First-principles data

With PBEsol, we obtain for NaLiS [P4/nmm] a formation energy per atom of -1.23 eV per atom. With r2SCAN, we obtain for Pt$_{5}$TlSi [P4/mmm] a formation energy per atom of -0.38 eV per atom.